First-principles data

formula	space group	theory	result
Cd₂NaF₅	Cmcm, orthorhombic	r²SCAN	me* along a 0.54 m_0; c-axis electron effective mass 0.54 m_0; b-axis electron effective mass 0.56 m_0
CoZnF₆	R3̄, rhombohedral	r2SCAN+U	conduction-band effective mass parallel to the ab plane 22 m_0